When the (101̄7) facet of TlYTe₂ (R3̄m, No. 166) is calculated with r²SCAN+rVV10, the surface formation energy is 0.43 J/m^2. When the (112) facet of SnSiSe₄ (I4̄, No. 82) is calculated with DFT-r2SCAN, the surface formation energy is 0.44 J/m^2. When the (101) facet of Ag₂MgSiS₄ (Pc, No. 7) is calculated with r²SCAN+rVV10, the surface formation energy is 0.60 J/m^2. When the (130) facet of Cs₂CaTe₂ (Ibam, No. 72) is calculated with DFT-r2SCAN, the surface formation energy is 0.18 J/m^2. When the (103) facet of LiSr₃Zr₄(AsO₄)₈ (P1, No. 1) is calculated with DFT-r2SCAN (remark: perhaps lowered by a distortion), the surface formation energy is 0.62 J/m^2. When the (013) surface of Ga8AsP7Se32 (I222) is calculated with r²SCAN+rVV10, the surface formation energy is 0.34 J/m^2. We ran DFT-r2SCAN on the (221) facet of Mg₈Ga₁₆Si₈SbAs₃₁ (Cm, No. 8) and found that its surface formation energy is 0.71 J/m^2. When the (100) facet of VZn₆ (Fm3̄m, No. 225) is calculated with r²SCAN+rVV10, the surface formation energy is 1.51 J/m^2. We ran DFT-r2SCAN on the (131) facet of Fe₁₃Ge₂ (P1̄, No. 2) and found that its surface formation energy is 2.21 J/m^2. We ran DFT-r2SCAN on the (101̄0) facet of WRh₃ (P6₃/mmc, No. 194) and found that its surface formation energy is 2.60 J/m^2. We ran DFT-r2SCAN on the (1̄21) facet of ScTi₉N₉ (P1̄, No. 2) and found that its surface formation energy is 1.56 J/m^2. We ran DFT-r2SCAN on the (101̄1) facet of Mg₂Ni₃P (R3̄m, No. 166) (non-spin-polarized) and found that its surface formation energy is 1.55 J/m^2. When the (21-31) surface of Ca2Pd12Ge7 (P-6) is calculated with DFT-r2SCAN, the surface formation energy is 1.18 J/m^2. When the (111̄) facet of Nd₂O₂(O₂) (C2/m, No. 12) is calculated with DFT-r2SCAN, the surface formation energy is 0.87 J/m^2. We ran DFT-r2SCAN on the (100) facet of Cu₂GeSe₂S (Imm2, No. 44) and found that its surface formation energy is 0.37 J/m^2. We ran DFT-r2SCAN on the (31-2) surface of Co4MnS8 (C2/m) and found that its surface formation energy is 0.60 J/m^2. When the (112) facet of TiIrSi (Pnma, No. 62) is calculated with DFT-r2SCAN, the surface formation energy is 2.20 J/m^2. We ran DFT-r2SCAN on the (210) facet of AcAg (Pm3̄m, No. 221) and found that its surface formation energy is 0.88 J/m^2. We ran r²SCAN+rVV10 on the (0001) facet of Ge₃TeSe₂ (P3̄m1, No. 164) and found that its surface formation energy is 0.14 J/m^2. We ran DFT-r2SCAN on the (111̄) facet of In₂SiTe₆ (C2/c, No. 15) and found that its surface formation energy is 0.12 J/m^2. When the (011̄2) facet of La₂Rh₂Zn₁₅ (R3̄m, No. 166) is calculated with DFT-r2SCAN, the surface formation energy is 1.17 J/m^2. When the (110) surface of YCu (Pm-3m) is calculated with DFT-r2SCAN, the surface formation energy is 1.16 J/m^2. We ran DFT-r2SCAN on the (201) surface of Ca2MnSi2O7 (P-421m) (remark: perhaps lowered by a distortion) and found that its surface formation energy is 1.03 J/m^2. We ran DFT-r2SCAN on the (111) facet of Pb₁₆MnZr₁₅O₄₈ (P1, No. 1) (remark: may be polar) and found that its surface formation energy is 1.04 J/m^2.